We ran PBEsol+DMFT on Ni7Zn (Fm-3m, no. 225) and found that its maximum dynamically screened moment of a d shell in the paramagnetic state is 0.247 μB, its maximum equal-time d-shell moment is 1.023 μB and its QP mass enhancement is 2.076.
We ran PBEsol+DMFT on Co3Al4 (I4/mmm, no. 139) ((001) biaxial strain, ε∥ = +1.5%, ε⊥ = 0) and found that its maximum dynamically screened moment of a d shell in the paramagnetic state is 0.551 μB, its maximum equal-time d-shell moment is 1.432 μB and its QP mass enhancement is 2.083.
We ran PBEsol+DMFT on Y2RuZnC (P4/mmm) (-2% biaxial strain in the (100) plane) and found that its maximum dynamically screened moment of a d shell in the paramagnetic state is 0.000 μB, its maximum equal-time d-shell moment is 1.510 μB and its QP mass enhancement is 1.040.
We ran PBEsol+DMFT on HfCrNb2C4 (C2/m) (on the lattice of TiCrNb2C4) and found that its maximum dynamically screened moment of a d shell in the paramagnetic state is 1.090 μB, its maximum equal-time d-shell moment is 2.134 μB and its QP mass enhancement is 1.979.
We ran PBEsol+DMFT on Fe2Pd9Bi (I4/mmm, no. 139) (ordered, space group I4/mmm, 56% unlike pairs) and found that its maximum dynamically screened moment of a d shell in the paramagnetic state is 3.021 μB and its maximum equal-time d-shell moment is 3.120 μB.
When BiNiO3 (R3c) (+2% uniaxial strain along [0001]) is calculated with PBEsol+DMFT, the maximum dynamically screened moment of a d shell in the paramagnetic state is 0.635 μB, the maximum equal-time d-shell moment is 1.385 μB and the QP mass enhancement is 2.715.
We ran PBEsol+DMFT on Ba3HfMn2O9 (P-3m1, no. 164) ([0001]–[11-20] shear strain: +3%) and found that its maximum dynamically screened moment of a d shell in the paramagnetic state is 2.980 μB and its maximum equal-time d-shell moment is 3.181 μB.
When MgCuZn4O6 (P3, no. 143) is calculated with PBEsol+DMFT, the maximum dynamically screened moment of a d shell in the paramagnetic state is 0.946 μB and the maximum equal-time d-shell moment is 0.976 μB.
When TiPtIn (P-62m, no. 189) is calculated with PBEsol+DMFT, the maximum dynamically screened moment of a d shell in the paramagnetic state is 0.345 μB, the maximum equal-time d-shell moment is 1.636 μB and the QP mass enhancement is 1.384.
When Nb2Co2GaAs (I-42d, no. 122) (using the Nb2Co2GaSb cell parameters) is calculated with PBEsol+DMFT, the maximum dynamically screened moment of a d shell in the paramagnetic state is 0.043 μB and the maximum equal-time d-shell moment is 1.724 μB.
We ran PBEsol+DMFT on CrCo3S4 (P-43m, no. 215) (biaxially strained by -1% in the (001) plane) and found that its maximum dynamically screened moment of a d shell in the paramagnetic state is 0.423 μB, its maximum equal-time d-shell moment is 1.923 μB and its QP mass enhancement is 1.572.
When Mn4N (Pm-3m) is calculated with PBEsol+DMFT, the maximum dynamically screened moment of a d shell in the paramagnetic state is 3.007 μB and the maximum equal-time d-shell moment is 3.361 μB.
We ran PBEsol+DMFT on CuFe4AlTe8 (P-42m, no. 111) (remark: not the ground state) and found that its maximum dynamically screened moment of a d shell in the paramagnetic state is 2.335 μB and its maximum equal-time d-shell moment is 2.647 μB.
We ran PBEsol+DMFT on Ta5Nb2 (I4/mmm) (-1.5% biaxial strain in the (001) plane) and found that its maximum dynamically screened moment of a d shell in the paramagnetic state is 0.138 μB, its maximum equal-time d-shell moment is 1.736 μB and its QP mass enhancement is 1.035.
We ran PBEsol+DMFT on CoNi5 (P4/mmm, no. 123) and found that its maximum dynamically screened moment of a d shell in the paramagnetic state is 1.088 μB, its maximum equal-time d-shell moment is 1.697 μB and its QP mass enhancement is 2.324.
We ran PBEsol+DMFT on La2Ni3ZnSb4 (P-4m2, no. 115) (under uniaxial strain of -0.5% in the [110] direction) and found that its maximum dynamically screened moment of a d shell in the paramagnetic state is 0.050 μB, its maximum equal-time d-shell moment is 0.932 μB and its QP mass enhancement is 1.130.